{"compound": "Ge segregated to the coincidence interface between Cu(111) and Ru(0001)", "system": "most stable site, one solute atom per 0.72 nm², matched at 13:12 surface cells, rotated by 16.1°, Ru strained by -2.7% and -2.7%", "method": "DFT (r2SCAN)", "remark": "an idealized interface, with no sites tried inside the Ru", "shortest Ge-Cu distance from the solute [Å]": 2.42, "shortest Ge-Ru distance from the solute [Å]": 2.51, "Bader charge of the Ge solute [e]": 0.03, "Voronoi volume of the Ge solute [Å³]": 12.4}
{"compound": "fcc Cu Σ9 (221)[1-10] symmetrical tilt grain boundary with Ge impurity", "system": "most stable site, one solute atom per 0.77 nm²", "method": "DFT (r2SCAN)", "shortest Ge-Cu distance from the solute [Å]": 2.38, "Bader charge of the Ge solute [e]": -0.06, "Voronoi volume of the Ge solute [Å³]": 12.0}